Mg$_{2}$CuAl in P4mm / MACE-MPA-0 (machine-learned potential) (remark: without LO-TO splitting) / highest Γ-point phonon frequency 238 cm^-1
Ta$_{5}$Ti in P-6m2 / DFT (PBEsol) / formation energy from the elements 0.20 eV/atom
(001) AgAs$_{2}$ surface in P2$_{1}$/c, 15.4 Å film / DFT (r2SCAN) / surface energy per unit area 0.78 J/m2
BaCu2S2 in Pnma, (001) surface, 20.4 Å film / DFT (r2SCAN) / electron affinity 1.66 eV
ZrW$_{4}$O$_{12}$ in I4/mmm / rSCAN / mean density of states in a window of roughly ±0.4 eV centred on E$_{F}$ 0.262 states/eV per atom
(010) Ba$_{3}$Au$_{4}$ surface in Immm, 11.7 Å film / r2SCAN+D3(BJ) / work function 2.53 eV
InGa$_{2}$BAs$_{4}$ in R3m / SevenNet-l3i5 (machine-learned potential) (remark: without LO-TO splitting) / highest Γ-point phonon frequency 617 cm^-1
Sc3ZrGa12 in P4/mmm, Cd substituting for Sc (site 2 of 2), 1 in 6 / DFT (r2SCAN) / lattice parameter a 4.061 angstrom / c-axis length 16.77 angstrom / average nearest-neighbor distance at the 12-coordinate dopant site 3.094 angstrom / per-atom volume change ΔV/V$_{0}$ 2.175 %
(001) B1 silver fluoride surface, 9.8 Å film / DFT (PBEsol) / avg. NN distance r$_{NN}$ 2.305 angstrom / film thickness t from the outermost nuclear positions 7.531 angstrom / shortest interatomic distance 2.264 angstrom
BiAlF6 in R-3, Sn substituting for Bi, 1 in 4 / HISS / theoretical maximum bandgap in the neighbourhood of the Fermi energy 3.486 eV / theoretical HOMO-LUMO gap 2.188 eV / total spin magnetic moment of the cell 1 μ_B / largest local magnetic moment (spin contribution) 0.334 μ_B
(11-20) ordered Mg$_{1.5}$Zn$_{1.5}$La surface in R3m, 10.0 Å film / hybrid DFT (HSE06) (remark: doubtful: it includes the strain energy of another functional's geometry) / surface energy per unit area 0.94 J/m2
CaSn$_{2}$S$_{3}$ in I4/mmm / hybrid DFT (HSE06) / volume per atom 24.3 A^3/atom
La$_{2}$Al$_{2}$Se, thin film exposing the (11-20) face, about 9 Å thick (on the ordered crystal's own axes) / DFT (PBEsol) / mean density of states in a window of roughly ±0.2 eV centred on E$_{F}$ 0.674 states/eV per atom
PdGe3P2 in P1 / PET-MAD-S 1.6 (machine-learned potential) / incompressibility 90 GPa
Sr$_{3}$Ca$_{2}$Sb$_{3}$ in P6$_{3}$/mcm, substitutional Sc impurity at the Ca site, 1 in 8 / DFT (PBEsol) / mean density of states in a window of roughly ±0.4 eV centred on E$_{F}$ 0.471 states/eV per atom
Sr$_{2}$MgGa$_{3}$Sn$_{4}$ in C222, substitutional Bi impurity at the Sn site (site 1 of 3), 1 in 12 / DFT (PBEsol) / substitution energy 0.27 eV
YFe$_{4}$Sn$_{6}$, thin film exposing the (001) face, about 9 Å thick (on the ordered crystal's own axes), with Si for the outermost Sn / DFT (PBEsol) / total magnetic moment per atom 0.53 μB per atom
TaV$_{2}$W$_{3}$ in P4/mmm / DFT (r2SCAN) / volume per atom 15.2 A^3/atom
Ti$_{3}$SnN in Cmcm / WC / mean density of states in a window of roughly ±0.4 eV centred on E$_{F}$ 0.639 states/eV per atom
ZrV$_{4}$W in F-43m, neutral vacant W site, 24-atom cell, from the pure elements / PET-OMAD-S (machine-learned potential) / formation energy 3.93 eV
Hf1 S2 Se4 Ti1 Zr1 in P$\bar{1}$, #2 / MACE-MPA-0 (machine-learned potential) (remark: doubtful: it includes the strain energy of another functional's geometry) / formation energy from the elements -1.33 eV/atom
(111) L12 TiRh$_{3}$ surface, 6.6 Å film / r2SCAN+SOC / theoretical band-gap energy 0.00 eV; vs measured: bulk TiRh3 (Pm-3m): band gap = 0 eV (a metal, no gap)
As3S2 in C2/m / rev-vdW-DF2 / lattice parameter a 6.368 angstrom / b-axis lattice constant 3.670 angstrom / c-axis length 9.107 angstrom / D$_{calc}$ 4.728 g cm⁻³ / avg. NN distance r$_{NN}$ 2.544 angstrom / mean bond length at the S site for 3-fold coordination 2.582 angstrom
Ta$_{2}$PtPd$_{4}$ in C2/m / r2SCAN+rVV10+SOC (remark: doubtful: it includes the strain energy of another functional's geometry) / formation energy from the elements -0.52 eV/atom